Simulation summary

Crystal & Symmetry & Method & Shear modulus [GPa] & Young's modulus [GPa] \\
\hline
NaLuF4 & P3 & DFT-r2SCAN & 49 & 124 \\
MgCd2Sb2 & I41/acd & r²SCAN+rVV10 & 18 & 46 \\
orthorhombic MgIn$_2$GeP$_4$ & #31 & DFT-r2SCAN & 34 & 89 \\
hexagonal Lu$_2$Al$_3$C$_3$N & #194 & DFT-r2SCAN & 153 & 355 \\
InSn2Sb & I-42d & r²SCAN+rVV10 & 21 & 54 \\
rhombohedral Ti$_5$HgB$_8$ & #166 & DFT-r2SCAN & 155 & 374 \\
monoclinic Cr$_2$TiV$_2$O$_{10}$ & #7 & r²SCAN+U & 94 & 241 \\
orthorhombic Cu$_3$In & #59 & r²SCAN+rVV10 & 35 & 97 \\
rhombohedral ThW$_6$S$_8$ & #148 & DFT-r2SCAN & 60 & 153 \\
tetragonal MnFeCoSi & #131 & DFT-r2SCAN & 125 & 319 \\
rhombohedral CoIr$_2$SeS$_3$ & #166 & r²SCAN+rVV10 & 53 & 137 \\
Ta2GeSiAs2 & P-4m2 & DFT-r2SCAN & 109 & 267 \\
hexagonal CaCu$_5$ & #191 & DFT-PBEsol & 45 & 119 \\
cubic magnesium nitride & - & DFT-r2SCAN & 86 & 207 \\
orthorhombic bismuth oxysulfide (Bi$_2$O$_2$S) & #58 & r²SCAN+rVV10 & 26 & 69 \\
MgNi3O6 & Cmmm & DFT-r2SCAN & 100 & 260 \\